Calculated properties

chalcopyrite MgSiN2 (space group I-42d) by PBEsol => directionally averaged hole effective mass (harmonic mean) 1.420 m₀
PdTeBr (space group C2/m) by r²SCAN+rVV10 (remark: doubtful) => directionally averaged hole effective mass (harmonic mean) 1.258 m₀
PbSnSSe (space group Pmm2) by LDA => directionally averaged hole effective mass (harmonic mean) 0.139 m₀
Sr2Bi2O2S3 (space group C2/m) by EV93 => directionally averaged hole effective mass (harmonic mean) 0.602 m₀
hexagonal ZnSe, -2.25% strain along the [1-100] axis, no transverse cell relaxation by optB88-vdW => directionally averaged hole effective mass (harmonic mean) 0.252 m₀, total energy per atom referenced to zero strain 3.617 meV/atom, axial stress under uniaxial loading (tensile positive) -2.226 GPa; vs measured: unstrained ZnSe (phase not stated): hole mass = 0.6 m_e (300 K, zincblende and wurtzite not distinguished)
KBe4As3 (space group P4/mmm) by BEEF-vdW => directionally averaged hole effective mass (harmonic mean) 0.271 m₀, arithmetic mean of the Voigt and Reuss shear moduli 29.49 GPa, Young's modulus (Voigt–Reuss–Hill average) 73.17 GPa, C11 137.5 GPa, C12 4.85 GPa
face-centered cubic Ar, pressure: 2 GPa by r²SCAN+rVV10 (remark: doubtful) => directionally averaged hole effective mass (harmonic mean) 1.725 m₀
Ba2LaTaO6 (space group C2/m), uniaxial strain ∥ [100]: +0.5% by r2SCAN (remark: doubtful) => directionally averaged hole effective mass (harmonic mean) 1.706 m₀
C12H18Cd2Cl4N6Se2 (space group P-1) by PBEsol+D3 (remark: doubtful) => directionally averaged hole effective mass (harmonic mean) 3.061 m₀
tetragonal CaTiO3 (space group I4/mcm), +0.75% uniaxial strain along [110] by r2SCAN (remark: doubtful) => directionally averaged hole effective mass (harmonic mean) 1.934 m₀
ordered K0.5Na0.5TlCl4 (space group I-4), uniaxial strain ∥ [100]: -2% by PBEsol+D3(BJ) (remark: doubtful) => directionally averaged hole effective mass (harmonic mean) 2.111 m₀
Lu2Se3 (space group R-3) by r2SCAN => directionally averaged hole effective mass (harmonic mean) 0.408 m₀
BaGa2HfO6 (space group R-3) by WC (remark: doubtful) => directionally averaged hole effective mass (harmonic mean) 1.794 m₀
Ag2MgSnS4 (space group I-42m) by MS-PBEl => directionally averaged hole effective mass (harmonic mean) 0.465 m₀
BaSeI (space group Immm) by HLE16 (remark: doubtful) => directionally averaged hole effective mass (harmonic mean) 8.654 m₀
C4Cl6 (space group C2/m), pressure: 1.5 GPa by LDA => directionally averaged hole effective mass (harmonic mean) 1.901 m₀